Relaxed structures from a DFT study of an As vacancy near the interface of HfO2 on GaAs(110)

They can include metastable forms and reference structures, such as a clean host or a free molecule. Learned potentials proposed many of the starting structures, and made any amorphous part.

A periodic cell (As47Ga48H4Hf39O78, charge -3), relaxed in r2SCAN:
216
Lattice="11.3358 0 0 0 12.0234 0 -0.0142 0.5917 27.5038" pbc="T T T"
Ga 8.22 2.286 0.092
As 1.256 0.11 0.306
As 6.899 4.386 0.272
Ga 2.845 2.051 0.439
As 1.337 4.043 0.422
Ga 8.706 10.379 0.487
Ga 8.519 6.16 0.634
Ga 2.665 10.155 0.574
As 1.287 8.085 0.71
As 7.352 8.317 0.654
Ga 2.633 6.038 0.784
Ga 5.862 0.177 2.209
As 9.823 2.169 2.199
Ga 0.032 0.222 2.415
As 4.31 2.109 2.421
Ga 5.68 4.165 2.414
As 4.318 10.231 2.375
Ga 11.33 4.072 2.462
As 4.328 6.197 2.487
Ga 5.713 8.228 2.515
As 9.964 6.127 2.57
As 9.97 10.241 2.562
Ga 11.27 8.189 2.71
Ga 8.534 2.133 4.332
As 7.089 0.146 4.359
As 1.44 0.189 4.44
As 1.472 4.128 4.415
As 7.094 4.125 4.423
Ga 2.882 10.216 4.428
Ga 2.935 2.138 4.466
Ga 8.493 6.132 4.534
Ga 2.875 6.158 4.486
As 7.113 8.173 4.511
Ga 8.513 10.196 4.528
As 1.481 8.18 4.566
Ga 5.704 0.141 6.401
As 9.938 2.144 6.369
Ga 0.047 4.136 6.433
Ga 0.029 0.149 6.486
As 4.283 2.137 6.494
Ga 5.706 4.136 6.466
As 4.291 6.143 6.471
As 9.943 6.141 6.5
Ga 5.68 8.169 6.51
As 9.959 10.147 6.506
As 4.258 10.177 6.456
Ga 0.04 8.145 6.57
Ga 8.547 2.146 8.432
As 1.435 4.149 8.422
As 7.163 12.126 8.362
Ga 2.846 2.138 8.513
As 7.112 4.136 8.463
Ga 2.918 6.111 8.52
Ga 8.511 6.162 8.523
As 1.465 8.108 8.545
As 7.059 8.149 8.525
Ga 8.559 10.111 8.545
Ga 2.829 10.153 8.497
As 1.419 12.162 8.508
Ga 5.696 12.096 10.323
As 10.023 2.215 10.401
Ga 5.594 4.153 10.424
As 4.293 2.054 10.477
Ga 0.121 4.239 10.531
As 9.897 6.149 10.521
Ga 5.535 8.052 10.514
As 4.197 10.133 10.511
As 10.035 10.111 10.536
As 4.093 6.048 10.632
Ga 0.089 8.062 10.615
Ga 0.031 12.189 10.582
Ga 1.858 4.271 12.216
As 7.295 12.163 12.179
Ga 8.535 2.27 12.333
As 7.045 4.174 12.401
As 7.028 8.172 12.454
Ga 8.546 10.083 12.496
Ga 2.696 10.169 12.549
Ga 2.926 2.153 12.586
Ga 8.448 6.176 12.556
As 1.397 12.221 12.649
As 1.443 8.098 12.686
Ga 2.522 6.018 13.661
Ga 5.7 12.076 13.915
Ga 11.038 8.109 14.422
As 4.171 10.225 14.44
As 9.708 2.19 14.521
Ga 5.78 4.127 14.507
As 9.822 6.004 14.501
Ga 11.041 12.189 14.518
As 4.406 2.029 14.562
Ga 5.788 8.332 14.562
As 9.722 10.159 14.682
H 8.527 1.371 15.024
As 4.604 6.214 14.982
O 1.447 5.792 15.187
O 6.509 11.687 15.595
H 6.727 8.682 15.761
O 7.083 4.106 15.961
O 0.404 8.197 16.355
O 0.117 0.647 16.472
Hf 4.384 12.012 16.586
Hf 8.387 5.595 16.709
Hf 1.508 6.483 16.9
O 8.671 7.966 17.254
Hf 10.23 9.141 17.324
Hf 10.383 2.312 17.419
O 9.028 3.799 17.425
O 6.587 6.309 17.448
Hf 7.228 11.629 17.378
O 5.875 1.22 17.477
O 3.097 1.265 17.464
O 2.742 10.822 17.474
Hf 6.953 2.9 17.623
O 3.205 7.589 17.622
O 8.541 1.311 17.703
O 2.851 4.999 17.66
O 5.089 3.829 17.828
Hf 4.631 6.005 17.845
O 5.384 10.558 17.792
O 8.979 10.714 17.84
O 0.109 5.523 17.908
Hf 1.308 12.255 18.027
O 1.058 2.542 18.122
Hf 3.196 3.117 18.335
Hf 3.72 9.382 18.46
O 0.052 10.519 18.711
O 8.746 6.003 18.761
Hf 7.442 7.59 18.892
O 10.715 7.971 19.04
O 10.815 1.054 19.075
O 5.265 7.797 19.194
O 7.27 11.851 19.508
Hf 10.567 5.916 19.602
Hf 9.356 11.798 19.56
O 7.152 3.268 19.672
O 10.474 3.627 19.782
O 2.153 9.134 19.858
O 7.661 9.3 19.889
O 1.926 0.74 19.973
O 4.328 2.193 20.042
O 2.237 3.812 20.014
O 4.883 5.248 19.991
O 4.194 10.447 20.211
Hf 0.703 2.476 20.383
Hf 0.155 9.226 20.356
Hf 6.288 10.536 20.623
O 7.239 6.861 20.817
Hf 5.517 3.507 20.946
Hf 8.787 3.47 20.919
O 8.948 1.335 20.96
O 0.669 6.392 21.04
O 10.107 10.684 21.084
Hf 3.49 0.627 21.213
O 9.382 5.377 21.238
Hf 5.25 6.854 21.176
Hf 2.291 5.197 21.544
O 3.28 7.113 21.453
O 5.421 12.156 21.619
O 10.055 8.111 21.668
Hf 3.117 9.209 21.72
O 5.274 8.883 21.857
O 0.169 1.324 22.058
O 0.945 3.72 22.119
O 7.211 4.374 22.125
O 1.138 8.958 22.23
O 4.083 4.273 22.266
O 7.529 10.899 22.34
O 2.909 1.866 22.61
Hf 8.152 6.307 22.564
O 3.051 11.095 22.563
O 5.939 2.35 22.725
Hf 9.192 9.629 22.72
Hf 9.677 0.942 22.837
O 9.33 3.042 22.853
Hf 0.196 7.277 23.028
O 5.849 6.545 23.146
O 7.735 8.314 23.324
O 1.785 5.933 23.371
Hf 6.265 12.305 23.399
O 9.98 6.105 23.615
Hf 0.972 2.431 23.718
O 10.034 11.185 23.79
Hf 5.793 8.674 23.879
O 3.525 8.861 23.936
O 7.923 1.172 24.036
Hf 4.228 3.056 23.967
Hf 7.587 3.214 23.98
O 10.242 8.64 24.172
O 5.54 10.627 24.294
O 4.602 0.976 24.512
O 7.803 5.357 24.474
Hf 3.426 11.403 24.545
O 10.729 1.482 24.597
O 1.724 12.454 24.669
O 2.424 3.237 24.845
O 4.003 5.066 24.784
O 0.182 4.26 24.879
O 5.924 3.565 25.023
Hf 5.815 5.718 25.161
O 0.873 7.308 25.154
Hf 2.027 5.277 25.268
O 0.952 9.9 25.327
Hf 9.811 5.114 25.355
Hf 11.301 11.702 25.385
O 5.686 7.653 25.544
Hf 2.542 8.564 25.65
O 8.816 3.397 25.775
Hf 10.725 8.597 26.065
O 3.416 10.333 26.305
O 3.105 6.796 26.407
O 9.743 6.798 26.562
O 10.008 10.456 26.593
H 3.886 2.615 26.788
H 6.44 8.864 26.959
As 7.05 0.709 27.501

A periodic cell (As47Ga48H4Hf39O78, charge -4, net moment 1 μB), relaxed in r2SCAN:
216
Lattice="11.3358 0 0 0 12.0234 0 -0.0142 0.5917 27.5038" pbc="T T T"
As 7.155 0.251 0.05
Ga 8.515 2.372 0.126
As 6.92 4.37 0.247
As 1.229 0.136 0.332
Ga 2.82 2.087 0.482
As 1.305 4.073 0.474
Ga 8.7 10.425 0.501
Ga 8.497 6.177 0.615
Ga 2.655 10.182 0.582
As 1.278 8.104 0.714
As 7.348 8.357 0.676
Ga 2.631 6.053 0.809
Ga 5.903 0.259 2.231
As 9.854 2.194 2.416
Ga 5.699 4.204 2.402
As 4.322 10.299 2.391
Ga 0.041 0.26 2.486
As 4.302 2.163 2.465
As 4.33 6.24 2.529
Ga 5.706 8.283 2.538
Ga 0.001 4.106 2.572
As 9.943 6.157 2.581
As 9.967 10.277 2.589
Ga 11.257 8.218 2.722
As 7.084 0.236 4.429
As 1.457 0.254 4.5
Ga 2.933 2.222 4.527
Ga 8.569 2.207 4.494
As 7.082 4.182 4.464
Ga 2.878 6.228 4.548
As 7.102 8.239 4.548
Ga 2.888 10.282 4.452
As 1.466 4.212 4.556
Ga 8.485 6.189 4.556
As 1.469 8.25 4.589
Ga 8.499 10.274 4.554
Ga 5.684 0.243 6.46
Ga 0.034 0.255 6.541
As 9.944 2.251 6.536
Ga 5.688 4.22 6.508
As 9.929 6.228 6.541
As 4.252 10.263 6.494
As 9.945 10.268 6.54
As 4.249 2.235 6.585
Ga 0.066 4.24 6.637
As 4.272 6.233 6.563
Ga 0.011 8.246 6.582
Ga 5.671 8.258 6.551
As 7.094 0.246 8.461
As 7.081 4.237 8.522
As 7.103 8.28 8.532
Ga 2.813 10.271 8.518
As 1.405 0.254 8.576
Ga 2.809 2.28 8.627
Ga 8.535 2.254 8.558
Ga 2.841 6.218 8.593
Ga 8.505 6.249 8.563
As 1.435 8.233 8.561
Ga 8.54 10.272 8.571
As 1.369 4.268 8.738
Ga 5.601 0.27 10.429
As 10 2.331 10.523
Ga 5.59 4.221 10.508
Ga 5.649 8.315 10.516
As 4.177 10.281 10.533
Ga -0.002 0.28 10.643
As 9.875 6.243 10.565
As 4.29 6.295 10.567
Ga 0.033 8.181 10.595
As 10.004 10.228 10.558
As 4.137 2.247 10.679
Ga 0.09 4.346 11.05
As 7.265 12.227 12.23
Ga 8.499 2.319 12.419
As 7.017 4.241 12.469
Ga 8.387 6.269 12.534
As 7.007 8.278 12.525
Ga 8.546 10.154 12.532
Ga 2.666 10.255 12.544
As 1.464 8.157 12.598
Ga 3.011 6.197 12.696
As 1.372 12.289 12.699
Ga 2.752 2.315 12.9
Ga 1.526 4.407 13.182
Ga 5.683 12.1 13.961
As 9.772 5.982 14.442
Ga 11.072 8.026 14.357
As 4.133 10.257 14.438
Ga 5.693 4.184 14.54
As 9.677 2.149 14.582
Ga 5.718 8.348 14.62
Ga 11.046 12.171 14.551
As 4.424 2.039 14.675
As 9.8 10.098 14.662
As 4.412 6.276 14.858
O 1.285 5.072 14.993
H 8.492 1.339 15.094
O 6.517 11.607 15.6
H 6.648 8.684 15.832
O 7.039 4.108 15.941
O 0.429 7.958 16.25
O 0.139 0.602 16.47
Hf 1.559 6.143 16.533
Hf 4.402 11.912 16.63
Hf 8.364 5.556 16.67
O 8.686 7.889 17.203
Hf 10.281 9.017 17.259
Hf 10.394 2.273 17.444
O 9.003 3.741 17.373
O 6.552 6.285 17.407
Hf 7.256 11.539 17.377
O 5.91 1.141 17.487
O 3.112 1.154 17.497
O 2.879 4.864 17.528
O 2.747 10.718 17.463
Hf 6.954 2.837 17.586
O 3.171 7.455 17.593
O 8.582 1.231 17.715
O 5.108 3.757 17.831
O 0.188 5.464 17.797
O 5.399 10.484 17.828
O 9.01 10.604 17.803
Hf 4.612 5.95 17.863
Hf 1.313 12.162 18.023
O 1.087 2.469 18.11
Hf 3.2 3.026 18.309
Hf 3.68 9.241 18.451
O 8.759 5.934 18.706
O 0.082 10.408 18.66
Hf 7.438 7.533 18.859
O 10.692 7.884 18.993
O 10.855 0.965 19.065
O 5.249 7.757 19.169
Hf 10.614 5.835 19.494
Hf 9.372 11.724 19.521
O 7.295 11.778 19.486
O 7.151 3.208 19.625
O 10.481 3.54 19.672
O 2.14 9.033 19.842
O 7.646 9.237 19.839
O 4.861 5.237 19.921
O 1.93 0.678 19.965
O 4.314 2.148 20.014
O 2.234 3.786 19.974
O 4.152 10.369 20.195
Hf 0.147 9.117 20.326
Hf 0.721 2.417 20.362
Hf 6.255 10.465 20.559
Hf 8.798 3.435 20.848
O 7.228 6.804 20.772
O 8.972 1.279 20.898
Hf 5.512 3.473 20.884
O 0.662 6.374 20.971
O 10.118 10.6 21.039
Hf 3.482 0.591 21.209
O 9.423 5.331 21.162
Hf 5.24 6.801 21.187
O 3.272 7.077 21.442
Hf 2.259 5.175 21.512
O 5.414 12.095 21.549
O 10.024 8.044 21.666
Hf 3.107 9.17 21.713
O 5.269 8.834 21.83
O 0.181 1.287 22.039
O 7.219 4.358 22.046
O 0.916 3.694 22.078
O 4.091 4.289 22.202
O 1.121 8.915 22.205
O 7.51 10.838 22.29
Hf 8.195 6.282 22.511
O 2.885 1.865 22.567
O 5.888 2.322 22.626
O 3.043 11.067 22.557
Hf 9.186 9.599 22.695
Hf 9.673 0.917 22.79
O 9.331 3.001 22.754
Hf 0.179 7.243 23.033
O 5.824 6.532 23.129
O 7.737 8.275 23.288
Hf 6.248 12.273 23.331
O 1.758 5.892 23.352
O 9.993 6.045 23.6
Hf 0.958 2.42 23.704
O 10.024 11.162 23.762
O 7.899 1.151 23.935
Hf 4.221 3.063 23.904
Hf 7.585 3.213 23.896
Hf 5.801 8.645 23.857
O 3.518 8.832 23.929
O 10.24 8.616 24.155
O 5.53 10.609 24.259
O 7.775 5.379 24.412
O 4.596 0.967 24.454
Hf 3.419 11.396 24.538
O 10.715 1.461 24.56
O 1.718 12.452 24.663
O 2.429 3.223 24.813
O 3.993 5.066 24.759
O 5.914 3.551 24.939
O 0.185 4.233 24.892
O 0.875 7.296 25.143
Hf 5.823 5.698 25.16
Hf 2.022 5.263 25.267
O 0.948 9.897 25.31
Hf 9.787 5.056 25.369
Hf 11.285 11.691 25.37
O 8.795 3.356 25.529
O 5.705 7.642 25.527
Hf 2.536 8.558 25.651
Hf 10.708 8.587 26.058
O 3.405 10.337 26.303
O 3.093 6.791 26.417
O 9.697 6.83 26.539
O 9.999 10.452 26.585
H 3.859 2.659 26.83
H 6.42 8.924 26.99

A periodic cell (As47Ga48H4Hf39O78, charge -3), relaxed in r2SCAN:
216
Lattice="11.3358 0 0 0 12.0234 0 -0.0142 0.5917 27.5038" pbc="T T T"
As 7.049 0.146 0.026
Ga 8.211 2.309 0.102
As 1.236 0.131 0.311
As 6.882 4.402 0.276
Ga 2.819 2.083 0.471
As 1.305 4.071 0.454
Ga 8.694 10.391 0.485
Ga 8.506 6.176 0.629
Ga 2.649 10.172 0.572
As 1.269 8.102 0.708
As 7.33 8.334 0.665
Ga 2.619 6.057 0.796
Ga 5.841 0.231 2.245
As 9.807 2.22 2.237
Ga 0.01 0.267 2.428
Ga 5.659 4.211 2.433
As 4.296 10.277 2.389
As 4.278 2.161 2.464
Ga 11.318 4.121 2.528
As 4.298 6.239 2.524
Ga 5.691 8.271 2.538
As 9.937 6.171 2.586
As 9.945 10.284 2.574
Ga 11.251 8.232 2.714
As 7.062 0.227 4.406
Ga 8.52 2.212 4.379
Ga 2.852 10.288 4.443
As 1.413 0.264 4.463
Ga 2.904 2.218 4.522
As 1.432 4.201 4.528
As 7.06 4.193 4.46
Ga 2.844 6.224 4.54
As 7.084 8.237 4.542
Ga 8.481 10.269 4.547
Ga 8.471 6.194 4.56
As 1.447 8.252 4.584
As 9.913 2.248 6.437
Ga 5.664 0.246 6.45
Ga 0.008 0.254 6.517
Ga 5.664 4.218 6.51
As 4.246 6.229 6.547
As 9.913 6.227 6.538
Ga 5.642 8.259 6.542
As 4.227 10.271 6.475
As 9.925 10.264 6.529
As 4.226 2.234 6.574
Ga 0.039 4.233 6.615
Ga 11.328 8.245 6.583
As 7.077 0.245 8.444
Ga 8.515 2.253 8.499
As 7.063 4.236 8.514
As 7.078 8.278 8.521
Ga 2.793 10.275 8.508
As 1.381 0.256 8.553
Ga 2.789 2.278 8.621
Ga 2.819 6.212 8.584
Ga 8.486 6.251 8.561
As 1.421 8.233 8.554
Ga 8.518 10.268 8.565
As 1.345 4.262 8.716
Ga 5.587 0.271 10.421
As 9.984 2.331 10.475
Ga 5.576 4.217 10.509
Ga 5.629 8.313 10.512
As 9.987 10.226 10.549
As 4.162 10.284 10.521
Ga 11.315 0.281 10.626
As 9.861 6.242 10.558
As 4.272 6.29 10.558
Ga 0.019 8.181 10.59
As 4.12 2.246 10.673
Ga 0.075 4.339 11.037
As 7.254 12.226 12.22
Ga 8.492 2.316 12.392
As 7.009 4.238 12.467
Ga 8.376 6.269 12.53
As 6.991 8.275 12.521
Ga 8.533 10.15 12.529
Ga 2.658 10.261 12.539
As 1.453 8.163 12.591
Ga 2.992 6.198 12.692
As 1.356 12.291 12.684
Ga 2.74 2.312 12.901
Ga 1.514 4.403 13.187
Ga 5.679 12.101 13.958
As 9.768 5.985 14.436
Ga 11.067 8.029 14.356
As 4.124 10.263 14.437
Ga 5.694 4.181 14.546
Ga 11.037 12.175 14.543
As 9.671 2.153 14.564
Ga 5.706 8.349 14.618
As 4.418 2.039 14.677
As 9.789 10.103 14.665
As 4.407 6.272 14.862
O 1.28 5.067 15
H 8.477 1.354 15.074
O 6.516 11.611 15.602
H 6.641 8.684 15.828
O 7.042 4.109 15.954
O 0.436 7.956 16.247
O 0.147 0.612 16.47
Hf 1.57 6.143 16.531
Hf 4.415 11.92 16.63
Hf 8.372 5.557 16.669
O 8.698 7.905 17.207
Hf 10.299 9.026 17.257
Hf 10.409 2.273 17.435
O 9.021 3.746 17.374
O 6.565 6.295 17.418
Hf 7.269 11.546 17.373
O 5.929 1.149 17.49
O 3.13 1.16 17.51
O 2.896 4.866 17.532
O 2.762 10.726 17.468
Hf 6.974 2.845 17.602
O 3.193 7.465 17.6
O 8.597 1.236 17.722
O 0.21 5.465 17.81
O 5.416 10.49 17.835
O 9.02 10.608 17.826
O 5.128 3.763 17.856
Hf 4.624 5.956 17.863
Hf 1.326 12.171 18.024
O 1.098 2.474 18.117
Hf 3.221 3.031 18.315
Hf 3.698 9.253 18.451
O 8.78 5.947 18.703
O 0.107 10.416 18.654
Hf 7.463 7.544 18.858
O 10.715 7.892 18.993
O 10.863 0.976 19.072
O 5.264 7.758 19.185
Hf 10.629 5.837 19.497
Hf 9.379 11.739 19.528
O 7.306 11.794 19.494
O 7.18 3.223 19.651
O 10.491 3.548 19.699
O 2.165 9.038 19.849
O 7.651 9.239 19.868
O 1.943 0.681 19.972
O 4.342 2.147 20.04
O 2.255 3.781 19.98
O 4.863 5.231 19.951
O 4.17 10.391 20.204
Hf 0.167 9.133 20.317
Hf 0.734 2.42 20.361
Hf 6.271 10.486 20.569
O 7.249 6.792 20.771
O 8.982 1.292 20.937
Hf 8.816 3.434 20.887
Hf 5.534 3.475 20.905
O 0.683 6.36 20.982
O 10.134 10.609 21.036
Hf 3.501 0.582 21.21
O 9.431 5.334 21.172
Hf 5.261 6.82 21.17
Hf 2.293 5.168 21.513
O 3.295 7.077 21.461
O 5.435 12.11 21.583
O 10.052 8.053 21.655
Hf 3.124 9.174 21.717
O 5.287 8.844 21.841
O 0.191 1.291 22.05
O 0.951 3.688 22.088
O 7.241 4.345 22.09
O 4.108 4.257 22.23
O 1.14 8.92 22.208
O 7.537 10.855 22.308
Hf 8.198 6.272 22.511
O 2.917 1.844 22.593
O 3.063 11.062 22.568
O 5.954 2.324 22.683
Hf 9.207 9.599 22.687
Hf 9.693 0.92 22.817
O 9.348 3.016 22.828
Hf 0.204 7.244 23.01
O 5.867 6.518 23.127
O 7.755 8.275 23.285
O 1.783 5.893 23.351
Hf 6.285 12.272 23.359
O 10.005 6.056 23.588
Hf 0.986 2.412 23.704
O 10.051 11.16 23.763
Hf 4.24 3.044 23.931
Hf 5.823 8.653 23.857
O 3.539 8.831 23.935
O 7.933 1.149 24.011
Hf 7.601 3.194 23.952
O 10.25 8.61 24.15
O 5.556 10.606 24.278
O 7.824 5.335 24.438
O 4.626 0.962 24.482
Hf 3.445 11.395 24.542
O 10.739 1.465 24.582
O 1.735 12.438 24.669
O 2.444 3.223 24.824
O 4.012 5.063 24.764
O 0.196 4.239 24.887
O 5.935 3.55 24.987
Hf 5.834 5.702 25.131
O 0.883 7.287 25.139
Hf 9.818 5.1 25.348
Hf 2.036 5.266 25.259
O 0.948 9.884 25.318
Hf 11.303 11.689 25.373
O 5.721 7.636 25.523
Hf 2.545 8.554 25.643
O 8.815 3.392 25.773
Hf 10.721 8.589 26.047
O 3.409 10.33 26.304
O 3.104 6.791 26.415
O 9.731 6.795 26.549
O 9.995 10.446 26.579
H 3.869 2.656 26.828
H 6.41 8.891 26.974

A periodic cell (As47Ga48H4Hf39O78, charge -2, net moment 1 μB), relaxed in r2SCAN:
216
Lattice="11.3358 0 0 0 12.0234 0 -0.0142 0.5917 27.5038" pbc="T T T"
As 7.046 0.137 0.034
Ga 8.203 2.3 0.105
As 1.238 0.127 0.315
As 6.881 4.395 0.281
Ga 2.82 2.078 0.474
As 1.308 4.065 0.461
Ga 8.694 10.385 0.493
Ga 8.507 6.168 0.633
Ga 2.653 10.169 0.574
As 1.277 8.097 0.716
As 7.332 8.327 0.668
Ga 2.623 6.05 0.8
As 9.806 2.216 2.245
Ga 5.842 0.227 2.251
Ga 0.01 0.264 2.429
Ga 5.659 4.206 2.437
As 4.299 10.273 2.392
As 4.28 2.156 2.468
Ga 11.318 4.116 2.529
As 4.301 6.235 2.53
Ga 5.693 8.267 2.537
As 9.941 6.167 2.589
As 9.948 10.28 2.58
Ga 11.254 8.229 2.716
As 7.066 0.226 4.415
Ga 8.522 2.21 4.384
Ga 2.857 10.289 4.441
As 1.415 0.262 4.465
Ga 2.905 2.214 4.52
As 1.436 4.199 4.53
As 7.064 4.192 4.462
Ga 2.846 6.222 4.54
As 7.087 8.235 4.542
Ga 8.484 10.267 4.548
Ga 8.473 6.194 4.556
As 1.454 8.252 4.587
As 9.917 2.246 6.447
Ga 0.011 0.253 6.515
Ga 5.676 0.25 6.459
Ga 5.669 4.217 6.505
As 9.919 6.231 6.533
Ga 5.643 8.262 6.534
As 4.235 10.276 6.476
As 9.927 10.263 6.534
As 4.232 2.235 6.574
Ga 0.036 4.233 6.601
As 4.252 6.228 6.55
Ga -0.002 8.248 6.578
As 7.097 0.255 8.457
Ga 8.539 2.265 8.517
As 7.076 4.238 8.508
Ga 8.486 6.257 8.542
As 7.08 8.28 8.513
Ga 2.806 10.282 8.502
As 1.388 0.258 8.552
Ga 2.795 2.274 8.61
Ga 2.814 6.216 8.571
As 1.429 8.241 8.553
Ga 8.528 10.271 8.568
As 1.352 4.261 8.703
Ga 5.623 0.269 10.435
As 9.995 2.339 10.523
Ga 5.612 4.202 10.505
As 4.277 6.263 10.548
As 9.848 6.269 10.549
Ga 5.642 8.309 10.506
As 4.186 10.282 10.512
Ga 0.006 0.294 10.628
Ga 0.015 8.194 10.57
As 9.999 10.246 10.556
As 4.15 2.242 10.651
Ga 0.068 4.39 10.969
As 7.265 12.23 12.264
Ga 8.509 2.305 12.462
As 7.034 4.232 12.469
Ga 8.382 6.271 12.534
As 7.008 8.281 12.505
Ga 8.549 10.156 12.532
Ga 2.699 10.262 12.523
As 1.426 8.158 12.599
As 1.394 0.283 12.681
Ga 3.097 6.317 12.719
Ga 2.842 2.329 12.864
Ga 1.462 4.399 13.177
H 11.111 2.989 13.913
Ga 5.663 12.089 13.976
Ga 11.055 8.043 14.387
As 4.115 10.245 14.449
As 9.906 2.272 14.51
Ga 5.719 4.16 14.532
As 9.751 6.01 14.453
Ga 11.075 12.171 14.549
Ga 5.712 8.355 14.58
As 4.422 2.048 14.695
As 9.786 10.13 14.669
As 4.426 6.256 14.825
O 1.321 5.155 14.925
O 6.487 11.597 15.617
H 6.629 8.627 15.813
O 7.038 4.101 15.953
O 0.435 7.973 16.257
O 0.155 0.571 16.461
Hf 1.578 6.164 16.536
Hf 8.359 5.557 16.678
Hf 4.413 11.89 16.667
O 8.676 7.918 17.216
Hf 10.288 9.022 17.287
Hf 10.381 2.256 17.397
O 9.022 3.754 17.383
O 6.538 6.287 17.408
Hf 7.287 11.561 17.371
O 3.111 1.14 17.508
O 5.9 1.138 17.511
O 2.886 4.85 17.504
O 2.756 10.703 17.485
O 8.549 1.254 17.559
Hf 6.958 2.834 17.596
O 3.181 7.434 17.593
O 0.207 5.477 17.786
O 9.038 10.625 17.825
O 5.107 3.756 17.855
Hf 4.62 5.921 17.911
O 5.414 10.478 17.869
Hf 1.311 12.151 18.03
O 1.073 2.456 18.107
Hf 3.192 3.014 18.308
Hf 3.687 9.225 18.467
O 8.762 5.949 18.702
O 0.097 10.396 18.689
Hf 7.439 7.543 18.865
O 10.813 0.959 19.04
O 10.697 7.874 18.997
O 5.249 7.745 19.189
Hf 10.617 5.815 19.491
O 7.329 11.803 19.482
O 7.174 3.199 19.643
Hf 9.394 11.687 19.574
O 10.48 3.548 19.702
O 7.652 9.248 19.847
O 4.866 5.227 19.943
O 2.161 9.004 19.857
O 1.916 0.676 19.974
O 4.316 2.142 20.031
O 2.23 3.781 19.967
O 4.152 10.376 20.211
Hf 0.168 9.088 20.339
Hf 0.712 2.414 20.36
Hf 6.259 10.489 20.544
O 7.24 6.801 20.777
O 8.99 1.276 20.94
Hf 8.806 3.424 20.893
Hf 5.523 3.454 20.899
O 0.671 6.364 20.968
O 10.151 10.578 21.066
Hf 3.482 0.573 21.209
O 9.42 5.329 21.166
Hf 5.254 6.803 21.198
Hf 2.272 5.162 21.513
O 3.289 7.064 21.465
O 5.427 12.11 21.558
O 10.039 8.037 21.677
Hf 3.124 9.162 21.73
O 5.288 8.833 21.837
O 0.182 1.285 22.053
O 0.938 3.679 22.084
O 7.232 4.343 22.084
O 4.103 4.26 22.212
O 1.14 8.902 22.222
O 7.532 10.849 22.289
Hf 8.197 6.268 22.515
O 2.909 1.842 22.588
O 3.06 11.057 22.572
O 5.944 2.321 22.669
Hf 9.198 9.589 22.71
Hf 9.686 0.916 22.832
O 9.337 3.011 22.83
Hf 0.195 7.235 23.032
O 5.863 6.511 23.139
O 7.747 8.268 23.297
Hf 6.276 12.266 23.34
O 1.767 5.88 23.35
O 9.999 6.039 23.592
Hf 0.979 2.406 23.708
O 10.036 11.155 23.78
Hf 4.233 3.045 23.922
Hf 5.815 8.65 23.863
O 3.539 8.819 23.934
O 7.917 1.144 24.007
Hf 7.591 3.191 23.956
O 10.246 8.599 24.168
O 5.551 10.606 24.269
O 7.815 5.33 24.441
O 4.623 0.963 24.47
Hf 3.442 11.398 24.546
O 10.734 1.46 24.588
O 1.73 12.436 24.67
O 2.441 3.218 24.822
O 4.006 5.062 24.755
O 0.191 4.231 24.895
O 5.923 3.545 24.983
Hf 5.826 5.698 25.142
O 0.884 7.28 25.146
Hf 2.032 5.26 25.263
O 0.947 9.877 25.325
Hf 9.811 5.089 25.356
Hf 11.302 11.682 25.382
O 5.714 7.633 25.529
Hf 2.548 8.549 25.649
O 8.805 3.382 25.773
Hf 10.723 8.582 26.065
O 3.412 10.328 26.304
O 3.106 6.784 26.419
O 9.733 6.785 26.557
O 9.999 10.44 26.593
H 3.87 2.653 26.832
H 6.413 8.884 26.977
